Within Boltzmann equation in PBEsol, Ca2NCl (space group No. 166) (temperature: 300, grain: 20) is found to have an average phonon thermal conductivity at room temperature from Boltzmann transport with the PBEsol functional of 6.52 W/m-K, a PBEsol Boltzmann-transport lattice thermal conductivity κ_l along the lowest-κ direction at room temperature of 3.59 W/m-K, a lattice thermal conductivity anisotropy κ_max/κ_min at room temperature (PBEsol, BTE) of 2.23, an average fractional linewidth Γ/ω at room temperature from the phonon BTE with PBEsol force constants of 2.12 %, a relative contribution of phonon coherences to the lattice thermal conductivity at room temperature (BTE, PBEsol) of 2.42 % and an average lattice thermal conductivity for a grain size of 20 nm at room temperature (BTE, PBEsol) of 3.86 W/m-K.

SnHf3O8 (space group No. 3) (temperature: 300, grain: 20) was studied in Boltzmann equation in PBEsol, where its average phonon thermal conductivity at room temperature from Boltzmann transport with the PBEsol functional equals 9.19 W/m-K, its PBEsol Boltzmann-transport lattice thermal conductivity κ_l along the lowest-κ direction at room temperature equals 6.69 W/m-K, its lattice thermal conductivity anisotropy κ_max/κ_min at room temperature (PBEsol, BTE) equals 1.62, its average fractional linewidth Γ/ω at room temperature from the phonon BTE with PBEsol force constants equals 1.45 %, its relative contribution of phonon coherences to the lattice thermal conductivity at room temperature (BTE, PBEsol) equals 3.52 % and its average lattice thermal conductivity for a grain size of 20 nm at room temperature (BTE, PBEsol) equals 3.75 W/m-K.